formula; case; functional; remark; result
the gas-phase oxidative addition RhH(CO)3 + SiH2Cl2 → RhH(SiH2Cl)Cl(CO)3; -; ωB97M-V//ωB97X-D3(BJ); this method missed its lab check on activation energies; enthalpy of the singlet transition state relative to the separated reactants at 298 K 56.6 kJ/mol
amorphous form of InGaZnO4; "O atom (bonded to 1 In, 1 Ga and 2 Zn; 3.17 Å from the defect) at interstitial H (charge -1; as H on metal; nearest metals Zn at 1.6 Å, In at 2.1 Å, Zn at 2.8 Å, In at 3.0 Å and Ga at 3.3 Å)"; DFT-r2SCAN; "not checked against measurements; a learned potential made the glass; usually not the lowest form at this charge; without the cell's charged background, about 0.2 eV higher per unit of positive charge; with the core hole its sign may differ"; "ΔE_B(O 1s, initial state) with respect to the pristine-film O average 0.45 eV; O 1s binding energy shift in the initial-state approximation, relative to the same atom without the defect 0.09 eV"
reaction AlH2(NCO)(g) + e⁻ → AlH2⁻(g) + NCO(g); -; B2GP-PLYP-D3(BJ)//ωB97X-D3(BJ); not checked against measurements; thermochemical onset at 0 K 4.51 eV
clean Co(0001); "C atom (in C5O5W; bonded to O and W, and to 2 Co of the surface) of reacted W(CO)6 (split into C5O5W (on Co) and CO (on Co)), 1.19 nm⁻² coverage"; PBEsol ΔSCF on r2SCAN+rVV10 geometries; "its lab check passed, but had no case like this; other products may be lower"; C 1s core-level binding energy relative to E_F (calibrated against one experimental peak) 285.62 eV
gas-phase reaction Cu(hfac)2(OMe2) → Cu(hfac)2 + Me2O; hfac: hexafluoroacetylacetonato; PBE0-D3(BJ); -; "d(Cu-O) to the leaving ligand in the reactant 2.321 angstrom; sum of Wiberg-Mayer bond orders to the leaving ligand 0.07; compliance-based force constant of the bond that breaks 31 N/m; net charge on the dissociating ligand in the undissociated reactant from Bader analysis 0.04 e; vertical electronic dissociation energy (unrelaxed fragments) 59 kJ/mol"
SiMeCl3 adsorbed on hydroxylated α-Al2O3(0001), with 15.3 bridging OH per nm²; coverage 0.73 per nm², intact; RPBE-D3//r2SCAN+rVV10; not checked against measurements; adsorption energy E_ads (negative = exothermic) -0.59 eV
polar orthorhombic (Pca21) Hf0.5Zr0.5O2 with Ga on 6.25% of the cation sites and compensating vacancies on 1.56% of the O sites; (111) film at +2% biaxial strain, one quasi-random Hf15Zr15Ga2O63 cell; DFT-PBEsol; not checked against measurements; "mean strain-clamped static permittivity, electronic plus ionic 27.8; out-of-plane static dielectric constant at fixed strain 28.0; ε_∞ (mean) 5.25; low-frequency dielectric constant along [100], the long axis, at constant strain 22.0; constant-strain static dielectric constant, b-axis component 29.9; static dielectric tensor component ε_33 at fixed strain, with 3 along the polar axis c 31.5"
Sn substituting for one Si atom at a depth of 4.4 Å in Si-terminated C54 TiSi2(111); unit cell with a < b < c; RPBE on rescaled rev-vdW-DF2 geometries; "the same calculation in rev-vdW-DF2 missed its lab check on pure metals; the clean surface is partly reconstructed"; ΔE_sub for host + α-Sn(s) → Sn-substituted host + Si(s) 1.44 eV
cleavage of fluorine from surface-bound PF3, with PF2 and F both staying adsorbed, on tetragonal MoSi2(112) terminated by silicon; -; harmonic transition-state theory on RPBE//rev-vdW-DF2; the reactant is unbound in this method, so this means little; "log10 of the forward rate constant in s⁻¹ at 200 °C 12.2; log10 of the forward rate constant in s⁻¹ at 300 °C 12.2; log10 of the forward rate constant in s⁻¹ at 400 °C 12.3"
ZnO (P63mc) with Mg on 2.78% of the Zn sites (1.2×10²¹ cm⁻³); periodic array of neutral dopants, at the undoped r2SCAN lattice, no spin-orbit coupling; LAK on r2SCAN geometries; not checked against measurements; number of free carriers per dopant atom in the host bands 0.00
organosilicate glass (SiCOH) with one methyl group to three Si (modelled as Si30C10O55H30); reaction Si-CH3 + HCl → Si-Cl + CH4 of one molecule with one Si-CH3 bond, at one 1.84 Å bond picked for a low transition state, with the attacked Si bonded to 3 O and 1 C, and the leaving C to 3 H and 1 Si at angles of 111°, 111° and 111° to the bond; PBE0-D3(BJ) on r2SCAN+rVV10 geometries; "the same calculation in r2SCAN+rVV10 missed its lab check on reaction energies; the glass is a bond-switching model"; energy of reaction (referenced to the free gas and pristine glass, with the byproduct desorbed to the gas phase, negative when favorable) -0.96 eV
body-centered tetragonal In; (111)-oriented single crystal, current direction [1-10], completely diffuse boundary scattering at the surfaces; r2SCAN + a Boltzmann size-effect model; -; "thin-film resistivity at 295 K and 5 nm thickness 17.4 μΩ-cm; thin-film resistivity at 295 K and 10 nm thickness 13.8 μΩ-cm; thin-film resistivity at 295 K and 20 nm thickness 11.8 μΩ-cm"